r²SCAN-D4//ωB97X-D3(BJ) predicts that the gas-phase dissociation Mg(NH2)(OtBu) → Mg(NH2) + OtBu (remark: not checked against measurements) has a bond strength (BDE, 0 K) of 3.93 eV.
r²SCAN+rVV10 predicts that polar o-HfO$_2$ with 6.25% of the cations replaced by Y and 1.56% of the O sites left vacant as compensation ((111) film at -2% biaxial strain, one quasi-random Hf30Y2O63 cell) has a volume/cation of 32.76 Å3, an average polar anion displacement relative to the fluorite structure of 0.281 angstrom and a half the trace of the in-plane stress tensor (tensile positive) of -8.2 GPa.
transition-state theory on optB88-vdW//r²SCAN+rVV10 gives the reaction [C4H9O3P]H* + Hf(MeCp)2Me(OMe) → [C4H9O3P]Hf(MeCp)2(OMe)* + CH4 (Hf(MeCp)2Me(OMe) = methoxo(methyl)bis(methylcyclopentadienyl)hafnium) at a full inhibitor layer of butylphosphonic acid (bound by BuPO3H2 + OH* → PC4H10O3* + H2O; 3.3 per nm²), less one molecule per cell, on amorphous HfO$_2$ with 6.7 OH per 100 Å² of surface (1.19 nm² cell, gas at 10 Pa) (remark: not checked against measurements; an unconfirmed saddle; one patch of a glass that a learned potential made; with estimated vibrations) an Arrhenius activation energy E$_a$ with the adsorbed state as initial state, T = 250 °C of 1.07 eV, a log10 of the first-order rate constant for reaction of the adsorbed species, in s⁻¹, at 250 °C of 3.1, a log10 of the reverse rate constant in s⁻¹ at 250 °C of -6.1 and a base-10 logarithm of the reactive sticking coefficient, 250 °C of -2.2.
PBEsol on rescaled r²SCAN geometries gives F trapped at a vacancy of Al in TiAl3 in I4/mmm (the lowest of the inequivalent Al sites) (remark: not checked against measurements) a log10 of the vacancy concentration per host atom required to trap 50% of the F at 100 °C of -25.2, a log10 of the vacancy concentration per host atom required to trap 50% of the F at 400 °C of -14.3 and a log10 of the vacancy concentration per host atom required to trap 50% of the F at 800 °C of -9.3.
r²SCAN with semicore states gives an O atom (bonded to 1 In, 1 Ga and 1 Zn at 1.80 to 2.16 Å) in amorphous InGaZnO$_4$ generated with a cooling rate of 3 K/ps (defect-free, quenched sample 1) (remark: such values missed their lab check; a learned potential made the glass) a nuclear quadrupole coupling constant C_Q of ¹⁷O of 4.69 MHz.
optB88-vdW//rev-vdW-DF2 predicts that dissociative splitting of H$_2$(ads) to 2 H(ads) over Al-terminated Al$_3$Ta (110) (remark: the same calculation in rev-vdW-DF2 missed its lab check) has an activation energy from the adsorbed reactant of 1.03 eV and an apparent activation barrier, referenced to the gas-phase reactant of 0.96 eV.
r²SCAN molecular dynamics gives one impact of a neutral 8 eV He atom on clean W(100) (incident along the normal, on a line that passes 0.81 Å from W at the top and 1.67 Å from W 1.5 Å below the top, slab at 0 K, depths below the host's highest atom, negative above it) (remark: one trajectory, not a mean) a distance from the projectile to the nearest atom at 0.7 fs of 3.52 angstrom, a distance from the projectile to the nearest atom at 4 fs of 2.89 angstrom, a distance from the projectile to the nearest atom at 7.3 fs of 2.27 angstrom, a distance from the projectile to the nearest atom at 10.7 fs of 1.68 angstrom, a distance from the projectile to the nearest atom at 14.6 fs of 1.32 angstrom and a distance from the projectile to the nearest atom at 15.3 fs of 1.35 angstrom.
PBE0-D3(BJ) gives gaseous CoCp(CO)(N2) (remark: a ground state's spin is unsure) a min. d(Co-C) (central atom–ligand) of 1.730 angstrom, a longest center-to-ligand Co-C distance of 2.098 angstrom, a r(Co-N) between the central atom and the ligand of 1.775 angstrom, a partial charge on the central Co from IAO population analysis of 0.66 e and a Bader charge of the central Co atom of 0.67 e.
ωB97X-D3(BJ) gives gaseous Ti(NEtMe)4 (name: tetrakis(ethylmethylamido)titanium) a distance between the central Ti atom and a coordinating N atom of 1.896 angstrom, a N-Ti-N bond angle (min.) of 109 ° and a max. bond angle N-Ti-N of 110 °.
ωB97X-D3(BJ) predicts that gaseous GeCl3(SMe)⁻ (doublet, anion of: trichloro(methanethiolato)germane) has a zero-point energy E$_{ZP}$ of 1.161 eV.
HISS + one-dimensional multiphonon theory with HSE06 coupling gives the vacancy-Si pair ($\mathrm{V_{N}}$–$\mathrm{Si_{N}}$) in β-silicon nitride (on the N site with 3 Si neighbours at a mean 1.74 Å and the N site with 3 Si neighbours at a mean 1.74 Å, net spin 0 μB at charge -2 and 1 μB at charge -3) (remark: the repulsion is overstated; such values missed their lab check badly, and real capture can be far faster) a direct non-radiative multiphonon capture cross-section for electrons at room temperature, defect initially in charge state -2 of 6.2e-20 cm².
r²SCAN molecular dynamics gives the recoil ejection of SiCl from the surface of clean Si(100)-p(2×2) buckled-dimer surface after addition of 3.4 Cl atoms per nm² (kick along the outward normal to the group SiCl as a whole, which has 3 Si-Si bonds to the surface and whose Si lies 1.94 Å below the highest atom, 1.18 nm² cell at 0 K, one trajectory after a recoil of 9.252 eV) a surface-normal KE of SiCl at 9.83 fs of 8.29 eV, a surface-normal KE of SiCl at 20.48 fs of 6.22 eV, a surface-normal KE of SiCl at 34.36 fs of 3.91 eV, a surface-normal KE of SiCl at 51.15 fs of 2.70 eV, a surface-normal KE of SiCl at 69.59 fs of 1.85 eV and a surface-normal KE of SiCl at 93.03 fs of 1.14 eV.
RPBE on rescaled r²SCAN geometries gives an unsupported (111) film with a thickness of 1.42 nm, made of scandium trialuminide in Pm-3m (6 atomic layers) (remark: this method missed its lab check on elements' work functions) a WF of 4.21 eV.
transition-state theory on RPBE//r²SCAN+rVV10 gives the reaction SiH3CH3(g) → SiH2CH3* + H* (dissociative adsorption; SiH2CH3 goes to the Ge atom and H to the Si atom) at two bonded surface atoms (bare Si and bare Ge) on Si(110) surface with its remaining dangling bonds terminated by H (1.25 nm² cell) (remark: r2SCAN+rVV10 missed its lab check on barriers) a log₁₀ of the rate of crossing the barrier from the gas, per free site, in s⁻¹, at p = 1 Torr and T = 400 °C of -3.7, a log₁₀ of the rate of crossing the barrier from the gas, per free site, in s⁻¹, at p = 1 Torr and T = 600 °C of -2.5, a log₁₀ of the rate of crossing the barrier from the gas, per free site, in s⁻¹, at p = 1 Torr and T = 800 °C of -1.6 and a log₁₀ of the rate of crossing the barrier from the gas, per free site, in s⁻¹, at p = 1 Torr and T = 1000 °C of -1.0.
ωB97M-V//ωB97X-D3(BJ) gives gaseous CoBr(CO)2 (name: bromodicarbonylcobalt) (remark: not checked against measurements; unsure, as CCSD(T) disagrees; spin-contaminated) an EA_adiab of 1.57 eV.
ωB97M-V/SMD//B3LYP-D4 gives the breaking of the germanium-germanium bond in GeF$_3$-GeH$_3$ (a molecular model of germanium) by the OH⁻ ion in water (3 further explicit waters, etchant at 1 mol/L, associative path) (remark: this method missed its lab check; ωB97M-V's barriers for Ge and SiGe are far above those from measured etch rates) a ΔG‡ at 25 °C (maximum rise in G from the reactants or any prior minimum) of 137.7 kJ/mol, a log10 of the Eyring rate constant per bond (s⁻¹) at 25 °C and 1 M etchant of -11.3 and a per-bond log_10(k$_{TST}$/L mol⁻¹ s⁻¹) at 25 °C in the dilute limit of -0.4.
ωB97M-V/C-PCM//B3LYP-D4 with no outer waters predicts that the aqueous equilibrium [Fe(H2O)6]²⁺ + C2H3N3 ⇌ [Fe(C2H3N3)(H2O)5]²⁺ + H2O (ligand, in any protonation state: 1,2,4-triazole) (remark: the same calculation in ωB97M-V/SMD missed its lab check) has a common logarithm of the equilibrium binding constant at 25 °C of 2.7.
ωB97M-V without VV10//ωB97X-D3(BJ) predicts that gaseous Zr(tBu)Cl3 (name: (tert-butyl)trichlorozirconium) has a magnitude of the dipole moment of 2.36 D.
r²SCAN on HSE06 geometries predicts that Ni replacing Zn ($\mathrm{Ni_{Zn}}$) in zinc oxide (charge +1, spin 3/2, about C3v symmetry, nucleus: O with 1 Ni at 1.87 Å and 3 Zn at 2.03 Å, 1.87 Å from the atom with the most spin, mean of 4 alike) (remark: in a test radical the isotropic part was over 25% off the all-electron value) has an isotropic hyperfine interaction with the oxygen-17 nucleus of -21.7 MHz and a ¹⁷O anisotropic HFCC A$_{aniso}$ (A∥ = A$_{iso}$ + 2A_aniso) of -7.06 MHz.
rev-vdW-DF2//r²SCAN+rVV10 predicts that the reaction (O)2Sn(NMe2)2* + H2O → (O)2Sn(NMe2)(OH)* + HNMe2 (co-reactant's ligand exchange; following O-H* + Sn(NMe2)4 → O-Sn(NMe2)3* + HNMe2 and then O-H* + O-Sn(NMe2)3* → (O)2Sn(NMe2)2* + HNMe2; the grafted Sn is bonded to two O of the surface) on hydroxylated rutile SnO$_2$(110) with 4.7 terminal OH and 4.7 bridging OH per nm² (1.29 nm² cell) (remark: not checked against measurements; sensitive to the slab's thickness; the starting fragment isn't quite the equation's) has an adsorption energy of the reactant before it reacts (negative values mean binding) of -0.76 eV, an overall reaction energy, from separated reactants to separated products of -0.13 eV, a reaction energy at the most stable site found, from separated reactants to separated products of -0.23 eV, an E(adsorbed products) − E(separated reactants), before desorption of -1.01 eV and a desorption energy of the gas-phase product of 0.88 eV.
CCSD(T)//ωB97X-D3(BJ) gives the gas-phase dissociative ionization e⁻ + AlMe3(AsH3) → AlMe3 + AsH3⁺ + 2 e⁻ (remark: not checked against measurements) a thermochemical threshold at 0 K of 10.00 eV.
transition-state theory on rev-vdW-DF2//r²SCAN+rVV10 predicts that the reaction MoCl5 → MoCl4* + Cl* at a full inhibitor layer of acetylacetone (enol) (bound by Hacac → C5H7O2* + ½ H2; 2.7 per nm²) on bare Co(0001) (1.47 nm² cell, gas at 10 Pa) (remark: not checked against measurements; a product has no bond to the surface, and might desorb; each molecule is taken to wait as the bound ion; from a constrained structure, not a true saddle; the top may be a constrained point on the way into the layer; with estimated vibrations) has a log10 of the reverse rate constant in s⁻¹ at 400 °C of 9.4.
r²SCAN+rVV10//rev-vdW-DF2 predicts that *SiH$_3$SiH$_2$SiH$_2$ → *SiH$_3$SiH$_2$ + *SiH$_2$ on the Si-terminated (10-12) facet of NbSi$_2$ (remark: not checked against measurements) has a reaction energy with each species adsorbed separately of -0.63 eV.
r²SCAN+rVV10 with PBEsol's Born charges and ε∞ gives a (111) superlattice of perovskite SrTiO3 and CaHfO3 (1 and 1 cation planes in turn, stress-free, space group Pc, pseudocubic axes a ≤ b ≤ c, single domain at 0 K and fixed strain) (remark: this method missed its lab check; the cell is polar, so this may be a frozen ferroelectric's response; omits the quantum motion that keeps real SrTiO3 non-polar) a smallest principal component of the static permittivity tensor of 43.3, a second-largest eigenvalue of the total (electronic + ionic) dielectric tensor of 47.9 and a highest principal value of the static permittivity tensor of 49.9.
HSE06 on r²SCAN geometries gives a Zn atom (neighbours O at 1.95, 1.98, 2.01 and 2.06 Å; H at 1.81 Å; nearest metal Ga at 2.89 Å; 1.81 Å from the defect) at interstitial H (charge 0; as H on metal; nearest metals Zn at 1.8 Å, Zn at 2.3 Å, Zn at 2.4 Å, Ga at 2.7 Å and Ga at 2.8 Å) in amorphous gallium zinc oxide with an atomic Ga:Zn ratio of 1:2 (remark: a learned potential made the glass; the structure isn't a minimum in HSE06; the isotropic part lacks core polarization; this form is never the stable one in HSE06) a Fermi contact term a$_{iso}$ for ⁶⁷Zn of -24.5 MHz, a ⁶⁷Zn hyperfine principal value (smallest in magnitude) of -12.2 MHz, a principal ⁶⁷Zn HFCC (middle in magnitude) of -27.0 MHz and a largest-magnitude principal value of the ⁶⁷Zn hyperfine tensor of -34.4 MHz.
HSE06 ΔSCF on r²SCAN+rVV10 geometries predicts that an Al atom (in CH3Al; bonded to C, and to 3 N of the surface) of the adsorbed product of the step N-H* + N-AlMe2* → (N)2AlMe* + CH4 (earlier: AlMe3 monomer binds at N-H and loses Me as CH4) on NH$_2$/H-terminated AlN(10-10) (one NH$_2$ on each top-layer Al, one H on each top-layer N) (coverage 1.08 per nm²) (remark: not checked against measurements; the product may have lower forms) has a ΔBE(Al 2p3/2) vs. Al bonded to 3 C in AlMe3(g) of -1.79 eV.
hybrid DFT (HSE06) predicts that a W interstitial ($\mathrm{W_{i}}$) in cubic yttrium oxide in Ia-3 (with the pure elements as reservoirs) (remark: a lower state may be missing; an unsure finite-size correction; a hybrid suits this metal reservoir poorly; not checked against measurements) has a defect formation energy at the valence band maximum (q = +6) of -9.56 eV.
HSE06 (relaxed in HSE06) predicts that one added water molecule (whole or as two hydroxyls) in amorphous In-Ga oxide (In:Ga = 1:2) (at a site beside a void where it rests at charge 0 as two hydroxyls, with O bonded to Ga at 1.92 Å, Ga at 2.12 Å, In at 2.48 Å, and O bonded to Ga at 1.98 Å, Ga at 1.98 Å) (remark: a learned potential made the glass; not checked against measurements, and a related check on crystals missed; one site in one model) has an E$_{2OH}$ − E$_{molecule}$ of -1.14 eV.
r²SCAN-D4//PBE0-D3(BJ) gives the gas-phase reaction AlHMe2 + NH3 → AlHMe(NH2) + CH4 (remark: not checked against measurements; the barrier from the reactants' complex may be much higher) an enthalpy of activation at 298 K (one step, relative to separated reactants) of -4.5 kJ/mol.
scalar-relativistic r²SCAN gives an isolated pair of neutral Ne and Te atoms (lowest electronic state found, spin-unrestricted) a N↑ − N↓ at 1.8 Å separation of 0.00, a N↑ − N↓ at 2 Å separation of 0.00, a N↑ − N↓ at 2.2 Å separation of 2, a N↑ − N↓ at 2.4 Å separation of 2, a N↑ − N↓ at 2.6 Å separation of 2 and a N↑ − N↓ at 2.8 Å separation of 2.
PBE0-D3(BJ)//ωB97X-D3(BJ) predicts that the gas-phase dissociative ionization e⁻ + SiH2Et2 → SiH2Et + C2H5⁺ + 2 e⁻ (remark: not checked against measurements) has a thermochemical threshold at 0 K of 11.63 eV.
RPBE//rev-vdW-DF2 predicts that the surface reaction H$_2$O_ads → OH_ads + H_ads on C54-type TiSi$_2$(131) terminated by both Si and Ti atoms (axis convention a < b < c) has an activation energy from the adsorbed reactant of 0.54 eV and an apparent activation barrier, referenced to the gas-phase reactant of -0.20 eV.